- KMnO₄ (100) surface (Pnma, No. 62), terminated by KO over O: r²SCAN calculated gap at face 2.11 eV
- ordered Mg₀.₄Cd₀.₆Se (100) surface (I4̄m2, No. 119), terminated by Mg₂Cd₃Se₅ over Mg₂Cd₃Se₅: r2SCAN+rVV10 calculated gap at face 1.78 eV
- SrGa₂As₂ (101) surface (P2/m, No. 10), terminated by Sr over Ga: r²SCAN calculated gap at face 0.49 eV
- InWO4 (Cmmm), (111) surface, ending in O over O and InW: r2SCAN+U calculated gap at face 2.06 eV
- Sm₂(CN₂)₃ (110) surface (C2/m, No. 12), terminated by CN₂ over Sm: r²SCAN (remark: 4f levels left out) calculated gap at face 2.66 eV
- C₄H₁₄Br₄N₂Pb (112) surface (P1̄, No. 2), terminated by 2 Br over H₇Br: r2SCAN+rVV10 calculated gap at face 2.88 eV
- In2GeTe (I-42d), (110) surface, ending in In over GeTe: r2SCAN+rVV10 calculated gap at face 0.24 eV
- KNd2CuS4 (Cmcm), (130) surface, ending in half a plane of Cu over K: r²SCAN (remark: 4f levels left out) calculated gap at face 1.06 eV
- RbCuCl₃ (100) surface (C2/c, No. 15), terminated by RbCl over Cl: r²SCAN calculated gap at face 1.04 eV
- α-Zn₃(PO₄)₂ (001) surface, terminated by ZnO over O: r²SCAN calculated gap at face 3.74 eV
- Cs₂HfI₆ (111) surface (Fm3̄m, No. 225), terminated by CsI₃ over Hf: r2SCAN+rVV10 calculated gap at face 2.41 eV
- HgBeTe₂ (102) surface (I4̄2d, No. 122), terminated by Te over Hg₂Be₂Te₂: r2SCAN+rVV10 calculated gap at face 1.45 eV
- La₃AlCrS₇ (001) surface (P2₁, No. 4), terminated by S over S and La: r²SCAN calculated gap at face 0.55 eV
- Ba₂InAlSe₅ (100) surface (Cmc2₁, No. 36), terminated by Ba₂InAlSe₅ over Ba₂InAlSe₅: r2SCAN+rVV10 calculated gap at face 1.39 eV
- CdAl₄P₄Se (112̄0) surface (R3m, No. 160), terminated by CdAl₄P₄Se over CdAl₄P₄Se: r²SCAN calculated gap at face 1.52 eV
- HgF2 (Fm-3m), (331) surface, ending in F over Hg: r²SCAN calculated gap at face 1.50 eV
- CaF₂ (011) surface (Pnma, No. 62), terminated by F over F and Ca: r²SCAN calculated gap at face 7.46 eV
- CuGeO₃ (101̄1) surface (R3̄, No. 148), terminated by Cu over 2 O: r²SCAN calculated gap at face 1.20 eV
- TlBiTe₂ (0001) surface (R3̄m, No. 166), terminated by a half layer of Tl over Te: r2SCAN+rVV10 calculated gap at face 0.55 eV
- SiAsTe₃ (0001) surface (R3̄, No. 148), terminated by 3 Te over Si: r2SCAN+rVV10 calculated gap at face 0.78 eV
- Sr₂GeO₄ (001) surface (Fddd, No. 70), terminated by 2 O over Sr₂Ge: r²SCAN calculated gap at face 3.82 eV
- Ho₂Cu(SO₄)₂(TeO₃)₂ (001) surface (P1̄, No. 2), terminated by Ho over O: r²SCAN (remark: 4f levels left out) calculated gap at face 1.38 eV
- SrMg2NiF8 (Cmmm), (110) surface, ending in half a plane of Mg over F: r2SCAN+U calculated gap at face 5.22 eV
- kyawthuite (BiSbO4) (C2/c), (301) surface, ending in BiSbO4 over BiSbO4: r²SCAN calculated gap at face 2.89 eV